rhombohedral Sr₃NiO₄ (R3̄c, No. 167), on the lattice of Ba3NiO4 by DFT (r2SCAN) → mean distance to the nearest neighbour 2.283 Å, mean distance from the Sr site to its 7 nearest neighbours 2.797 Å
Ga7P3AsSb3 (Imm2), on the lattice of In7P3AsSb3 by DFT-PBEsol (remark: doubtful: the cells may differ in a second way, such as a distortion that only some of them made, so their differences needn't come from the stated change) → mean distance to the nearest neighbour 2.638 Å, mean distance from the Ga site to its 6 nearest neighbours 2.893 Å
orthorhombic FePd₃ (Pmmn, No. 59), spins up-down-up-down by DFT-PBEsol → mean distance to the nearest neighbour 2.685 Å
hexagonal RbPbGeO₃F (P6̄m2, No. 187), on the lattice of CsPbGeO3F by hybrid DFT (HSE06) → mean distance to the nearest neighbour 2.086 Å, mean distance from the Rb site to its 6 nearest neighbours 3.006 Å